Formula  Symmetry  Method  Remark  E_form [eV/atom]
ordered Rb₀.₈K₀.₂H  R-3m  DFT-HSE06  -  -0.19
Mg₃La₃IrPd₂  P-62m  DFT-r2SCAN  -  -0.65
Be₄FePb  F-43m  AM05  -  0.27
Pt2Ni3Ge4  P3m1  MACE-MPA-0 (machine-learned potential)  -  -0.35
TaW₃SSe₇  P3m1  DFT (LDA)  doubtful: it includes the strain energy of another functional's geometry  -0.70
Hf2VIn  P4/mmm  DFT-PBEsol  -  -0.10
Al3P2As  Immm  DFT (LDA)  doubtful: it includes the strain energy of another functional's geometry  -0.34
BaSbH  P1  SevenNet-0 (machine-learned potential)  -  -0.60